SnHgLi₂S₂Te₂ (P1) was studied in HSE06 (remark: doubtful: it includes the strain energy of another functional's geometry), where its configurational energy (Fmm2 ordering taken as zero) equals 41.40 meV atom⁻¹.

Within rigid-ion Morse (force field), Ca3Ti2O7 (Cmc21) (at 20 GPa) is found to have a cell volume per atom of 10.9 Å^3/atom.

Within HSE06, InAl3P2As2 (Cmm2) is found to have a calculated E_gap of 1.99 eV.

GaAl5P5As (P3m1) (-1.2% biaxial strain in the (0001) plane) was studied in MS2, where its hole effective mass m_h* harmonically averaged over directions equals 0.414 m0.

Mn₃VSe₆ (R3̄) (biaxial ε_∥ = -0.8%, (0001) plane) was studied in r2SCAN, where its out-of-plane strain ε_⊥ for the (0001) orientation equals 0.742 %.

Within r2SCAN, Pt₃CoNb₄Ge₄ (Pm) is found to have a near-Fermi-level density of states (DOS, window half-width ≈ 0.4 eV) of 0.571 states/eV per atom.

Within HISS, C6H6S6 (P21/c) (at 3 GPa) (remark: doubtful) is found to have a hole effective mass m_h* harmonically averaged over directions of 3.759 m0.

Mg5Pd4Co (P4/mmm) was studied in HSE06, where its calculated E_gap equals 0.00 eV.

Ru₈W (I4/mmm) ([001]–[110] shear strain: +1.5%) was studied in PET-OMAD-S (machine-learned potential), where its ΔE vs. the undeformed cell equals 2.072 meV atom⁻¹ and its τ equals 3.228 GPa.

rock-salt YN ([001]–[110] shear strain: +3.38%) was studied in TASK, where its calculated E_gap equals 0.99 eV. In the lab, unstrained YN (Fm-3m) shows a band gap of 1.5 eV.

WCrF₆ (R3̄) was studied in PBEsol (remark: doubtful), where its mass per unit volume equals 5.340 g cm⁻³, its mean nearest-neighbour distance equals 1.988 Å, its a-axis lattice constant equals 5.263 Å, its c-axis lattice parameter equals 13.61 Å and its mean distance between the tungsten site and the 6 closest atoms equals 1.983 Å.

Ga₂SSe₂ (Immm) was studied in PBEsol, where its cell volume per atom equals 20.4 Å^3/atom.

AgMoZr₂ (P4/mmm) was studied in PBEsol, where its enthalpy of formation equals -0.12 eV/atom.

Within TPSS, RuMoNb₂ (P4/mmm) (remark: doubtful) is found to have a Fermi-surface average of v_F of 3.810 10⁵ m/s.

FeMn (P4/nmm) was studied in PBEsol+DMFT, where its largest screened d-shell local moment in the paramagnetic phase equals 1.537 Bohr magnetons and its largest unscreened (instantaneous) d-shell local moment equals 2.340 Bohr magnetons.

Within PBEsol, Ga₆PAs₅ (C2) is found to have a calculated minimum direct band gap of 0.634 eV.

GaIrTi (P6₃/mmc) was studied in r2SCAN, where its cell volume per atom equals 14.7 Å^3/atom.

Within r2SCAN, Pt₃Co (P4/nmm) (remark: doubtful) is found to have an elastic stiffness coefficient c44 of 82.54 GPa, a Poisson's ratio ν_H in the Hill approximation of 0.367, a polycrystalline longitudinal sound velocity of 4.336 km s⁻¹, a v_t (polycrystal) of 1.990 km s⁻¹ and a Debye temperature Θ_D from the average sound velocity of 275.2 K.

KRbH₂S₂O₆ (P1) (uniaxial strain ε = -1.5% along [001]) was studied in HSE06+BSE, where its binding energy of the lowest zero-momentum exciton equals 2.259 eV, its lowest bright exciton energy equals 4.446 eV and its n(589 nm) with excitonic effects equals 1.685.

Al₄N₂PAs (Cm) was studied in WC (remark: doubtful: it includes the strain energy of another functional's geometry), where its enthalpy of formation equals -0.69 eV/atom.

Within bond-order (force field), wurtzite GaAs (P6₃mc) (biaxial ε_∥ = -3%, (112̄0) plane) is found to have a ΔE vs. the undeformed cell of 18.99 meV atom⁻¹ and an avg. in-plane stress (+ = tension) of -4.529 GPa.

B-Ta₂O₅ was studied in PBEsol, where its hole effective mass m_h* harmonically averaged over directions equals 3.868 m0.

Within SevenNet-l3i5 (machine-learned potential), InKI₃ (R3̄) (remark: without LO-TO splitting) is found to have a top zone-centre optical mode of 107 cm-1.

Within MACE-MPA-0 (machine-learned potential), CuCoRhTi (F4̄3m) is found to have a cell volume per atom of 13.1 Å^3/atom.

Mg6S5Se (C222) was studied in LDA (remark: doubtful: it includes the strain energy of another functional's geometry), where its enthalpy of formation equals -1.39 eV/atom.

Ga₆Ta₅ (Cmmm) (at 10 GPa) was studied in N12, where its near-Fermi-level density of states (DOS, window half-width ≈ 0.4 eV) equals 0.430 states/eV per atom.

Within PET-OMAD-S (machine-learned potential), Pd₆SbTe₂ (I4mm) (biaxial ε_∥ = +0.5%, (001) plane) is found to have a cell volume per atom of 18.7 Å^3/atom.

Within PET-OMat-S (machine-learned potential), BiCa₂I (P4/mmm) is found to have a cell volume per atom of 34.8 Å^3/atom.

Within LDA, Pd₂ZrMg (Cmmm) (remark: doubtful: it includes the strain energy of another functional's geometry) is found to have an enthalpy of formation of -0.69 eV/atom.

Within HSE06, KHgN3O6 (R3) is found to have a calculated E_gap of 2.69 eV.

ilmenite-type ZnGeO₃ (biaxial ε_∥ = -2.25%, (112̄0) plane) was studied in PBEsol, where its energy at which optical absorption first reaches 10 per micrometre equals 4.194 eV, its optical reflectivity at a wavelength of 589 nm equals 13.60 %, its index of refraction n for 589 nm light equals 2.168, its k at 589 nm equals 0.000, its index of refraction n for 193 nm light equals 2.318 and its k at 193 nm equals 0.698.

Hg3Be5S7Se (P3m1) (+2.4% biaxial strain in the (10-10) plane, other dimensions held) was studied in PBEsol, where its ΔE vs. the undeformed cell equals 11.84 meV atom⁻¹ and its avg. in-plane stress (+ = tension) equals 4.202 GPa.